Calculated properties

| compound | symmetry | system | theory | remark | result |
|---|---|---|---|---|---|
| BN | F-43m | sheared along [1-10] on (111), cell otherwise free to relax | r²SCAN | - | true shear stress at a shear strain of 21% 63.8 GPa; true shear stress at a shear strain of 24.5% 70.2 GPa; true shear stress at a shear strain of 28% 74.9 GPa; true shear stress at a shear strain of 28.9% 75.5 GPa; true shear stress at a shear strain of 29.3% 75.3 GPa |
| GaAs | F-43m | ordered alloy with Sb substituting for 1 of 4 As atoms, P-43m Ga4As3Sb cell, zero net charge, (111)[11-2] shear deformation with all other strains free to relax | PBEsol | - | true shear stress at a shear strain of 21% 4.17 GPa; true shear stress at a shear strain of 24.5% 4.31 GPa; true shear stress at a shear strain of 28% 4.23 GPa; true shear stress at a shear strain of 31.5% 4.07 GPa |
| AlN | P63mc | ordered alloy with Sc substituting for 1 of 2 Al atoms, wurtzite, charge-neutral AlScN2 cell, space group P3m1, Sc occupying entire (0001) planes, (10-10)[-12-10] shear with all other stress components relaxed | PBEsol | - | true shear stress at a shear strain of 14.9% 6.58 GPa; true shear stress at a shear strain of 15.8% 3.97 GPa; true shear stress at a shear strain of 17.5% 3.94 GPa |
| WSi2 | I4/mmm | C11b phase, sheared on the (110) plane in the [1-11] direction with the other stresses relaxed, hydrostatic pressure fixed at 4 GPa, stress and strain measured from the hydrostatically loaded state | PBEsol | - | true shear stress at a shear strain of 1.4% 2.86 GPa; true shear stress at a shear strain of 3.5% 7.07 GPa; true shear stress at a shear strain of 7% 13.6 GPa; true shear stress at a shear strain of 10.5% 19.3 GPa; true shear stress at a shear strain of 14% 23.8 GPa; true shear stress at a shear strain of 17.5% 27.3 GPa |
| Ir | Fm-3m | sheared along [1-10] on (110), cell otherwise free to relax | r²SCAN | past the first instability in r2SCAN | true shear stress at a shear strain of 31.5% 30.9 GPa |
| C | Fd-3m | sheared along [-1-12] on (111), cell otherwise free to relax | RPBE | - | true shear stress at a shear strain of 21% 106.1 GPa; true shear stress at a shear strain of 24.5% 119.9 GPa; true shear stress at a shear strain of 26.2% 125.0 GPa; true shear stress at a shear strain of 27.1% 125.6 GPa; true shear stress at a shear strain of 27.6% 125.8 GPa |
| Ge | Fd-3m | in shear on (111) along [1-10], other stresses relaxed | r²SCAN | - | true shear stress at a shear strain of 21% 6.92 GPa; true shear stress at a shear strain of 24.5% 7.19 GPa; true shear stress at a shear strain of 28% 7.05 GPa; true shear stress at a shear strain of 31.5% 6.92 GPa |
| InP | F-43m | sheared along [-1-12] on (111), cell otherwise free to relax | RPBE | past the first instability in r2SCAN | true shear stress at a shear strain of 31.5% 7.49 GPa; true shear stress at a shear strain of 35% 7.41 GPa; true shear stress at a shear strain of 38.5% 6.97 GPa |
| Al | Fm-3m | sheared along [-1-12] on (111), cell otherwise free to relax | PBEsol | - | true shear stress at a shear strain of 1.4% 0.44 GPa; true shear stress at a shear strain of 3.5% 1.11 GPa; true shear stress at a shear strain of 7% 2.24 GPa; true shear stress at a shear strain of 10.5% 3.39 GPa; true shear stress at a shear strain of 14% 4.34 GPa |
| ZnO | P63mc | wurtzite-type, sheared along [2-1-10] on (0001) with the remaining stresses relaxed to zero | PBEsol | - | true shear stress at a shear strain of 1.4% 0.51 GPa; true shear stress at a shear strain of 3.5% 1.26 GPa; true shear stress at a shear strain of 7% 2.49 GPa; true shear stress at a shear strain of 10.5% 3.65 GPa; true shear stress at a shear strain of 14% 4.70 GPa; true shear stress at a shear strain of 17.5% 5.60 GPa |
| Ta | Im-3m | sheared along [100] on (001), cell otherwise free to relax | RPBE | - | true shear stress at a shear strain of 1.4% 1.00 GPa; true shear stress at a shear strain of 3.5% 2.54 GPa; true shear stress at a shear strain of 7% 4.76 GPa; true shear stress at a shear strain of 10.5% 6.17 GPa; true shear stress at a shear strain of 14% 8.31 GPa; true shear stress at a shear strain of 17.5% 10.7 GPa |
| TaAl3 | I4/mmm | D022 structure, in shear on (010) along [100], other stresses relaxed | r²SCAN | - | true shear stress at a shear strain of 21% 24.1 GPa; true shear stress at a shear strain of 24.5% 25.0 GPa; true shear stress at a shear strain of 28% 24.7 GPa; true shear stress at a shear strain of 31.5% 22.8 GPa |
| CaF2 | Fm-3m | fluorite-type structure, in shear on (001) along [100], other stresses relaxed | PBEsol | - | true shear stress at a shear strain of 21% 6.75 GPa |
| TaN | P-6m2 | WC-type structure, in shear on (10-11) along [-12-10], other stresses relaxed | RPBE | - | true shear stress at a shear strain of 19.2% 26.6 GPa; true shear stress at a shear strain of 21% 25.3 GPa |
| Al2O3 | R-3c | corundum prototype, shear system (0001)[1-100], all other strains free to relax | r²SCAN | - | true shear stress at a shear strain of 19.2% 17.4 GPa; true shear stress at a shear strain of 21% 16.9 GPa |
| AlAs | F-43m | sheared along [1-10] on (111), cell otherwise free to relax | PBEsol | - | true shear stress at a shear strain of 21% 5.12 GPa; true shear stress at a shear strain of 24.5% 5.46 GPa; true shear stress at a shear strain of 28% 5.56 GPa; true shear stress at a shear strain of 31.5% 5.49 GPa; true shear stress at a shear strain of 35% 5.17 GPa |